Simulation summary

3R-molybdenum(IV) sulfide (R3m), Ge_S, on the 3a site with 3 Mo neighbours at a mean 2.40 Å, in the growth that favours it most, with chemical potentials relative to the elements of -0.18 eV for Ge and -1.4 eV for S
functional: r2SCAN+rVV10 with HSE06 band edges
remark: not converged with the cell's size; not checked against measurements
formation energy (charge 0, Fermi level at VBM): 2.16 eV

ZrO2 (Pca21), interstitial Cl, in the growth that favours it most, with chemical potentials relative to the elements of -1.2 eV for Cl
functional: r2SCAN with HSE06 band edges
remark: a lower state may be missing; not checked against measurements
formation energy (charge 0, Fermi level at VBM): 5.80 eV

4H-SiC (P63mc), Cu on Si's site, on the 2b site with 4 C neighbours at a mean 1.89 Å, with the pure elements as reservoirs
functional: HSE06
remark: not checked against measurements
formation energy (charge -3, Fermi level at VBM): 11.63 eV

α-silicon nitride, Nb_Si, on the 6c site with 4 N neighbours at a mean 1.74 Å, in the growth that favours it most, with chemical potentials relative to the elements of -1.63 eV for Nb and -1.6 eV for Si
functional: r2SCAN with HSE06 band edges
remark: an unsure finite-size correction; not checked against measurements
formation energy (charge -3, Fermi level at VBM): 18.06 eV
formation energy (charge -4, Fermi level at VBM): 24.32 eV
formation energy (charge -5, Fermi level at VBM): 31.09 eV